Calculated properties

| Compound | Space group | Case | Theory | Result |
|---|---|---|---|---|
| NpI3Br | Cmcm | - | r2SCAN+rVV10 shifted to the HSE06 gap | refractive index for 589 nm light polarised parallel to the a-axis 2.45; nb(589 nm) 2.79; c-axis refractive index at 589 nm 2.27 |
| Co7Fe | Cmmm | - | r2SCAN | imaginary part of the interband dielectric function at 3 eV 16; imaginary part of the interband dielectric function at 5 eV 4.4 |
| O9Rb2Si3Th | P63/m | - | r2SCAN | mean atoms-in-molecules (AIM) basin volume for Rb 27.7 Å^3; mean atoms-in-molecules (AIM) basin volume for Th 18.4 Å^3; mean atoms-in-molecules (AIM) basin volume for Si 2.8 Å^3; mean atoms-in-molecules (AIM) basin volume for O 18.2 Å^3 |
| As2O6Sr | P63/mcm | - | r2SCAN | density-of-states mass of conduction electrons 0.49 m0; electron effective density of states (Nc) at 300 K 8.7e+18 per cm³; spacing of the two lowest CBs 0.64 eV; hole effective mass 5.1 m0; hole DOS mass mdh 14 m0; hole effective density of states (Nv) at 300 K 1.3e+21 per cm³ |
| AuTeY2 | Cmcm | - | r2SCAN+rVV10 | density of states at the Fermi level 0.48 per eV per atom |
| Br6RbW | C2/c | - | r2SCAN+U+rVV10 | formation enthalpy -0.91 eV per atom |
| Cu6GeS8W | P63mc | - | HSE06 | calculated energy gap 2.08 eV |
| BaCoPaO5 | C2/c | - | r2SCAN+U | largest sphere-integrated spin magnetisation 2.86 μ_B |
| N3SnZr4 | P63/mmc | - | r2SCAN | Re εr at 633 nm wavelength -6.9; imaginary part of the relative permittivity at 633 nm 26 |
| CeRuSi2 | P21/m | - | r2SCAN | V/N 18.5 Å³ per atom |
| C9H9NO3S | P-1 | - | r2SCAN+rVV10 | N 2p electron count per atom (filled states) 3.4; occupied N 2p band center relative to the valence band maximum -4.83 eV; S 3p electron count per atom (filled states) 1.5; occupied S 3p band center relative to the valence band maximum -7.30 eV |
| Cu2MnNi | I-4m2 | - | r2SCAN | Mn 3d electron count per atom (filled states) 5.7; occupied Mn 3d band center relative to the Fermi level -2.92 eV; Ni 3d electron count per atom (filled states) 8.9; occupied Ni 3d band center relative to the Fermi level -1.74 eV; Cu 3d electron count per atom (filled states) 9.7; occupied Cu 3d band center relative to the Fermi level -3.26 eV |
| CdCl8H2Mn | C2/m | - | r2SCAN+U+rVV10 | nearest-neighbour bond length d(H–Cl) 1.35 Å; nearest-neighbour bond length d(Mn–Cl) 2.27 Å; nearest-neighbour bond length d(Cd–Cl) 2.59 Å |
| BaCa2OsO6(O2) | P-1 | - | r2SCAN+SOC | magnitude of the valence-band spin splitting 0.00 meV; valence-band spin-splitting constant 0.00 eV Å; spin-orbit-induced spin splitting in the conduction band 0.00 meV; spin-splitting strength α in the conduction band 0.00 eV Å |
| CaPd6Sb4 | P-6m2 | - | r2SCAN | formation enthalpy -0.57 eV per atom |
| Ca2IrNiSn2 | Ibam | 193Ir Mössbauer spectrum | r2SCAN | Ir isomer shift relative to Ir metal -0.38 mm/s |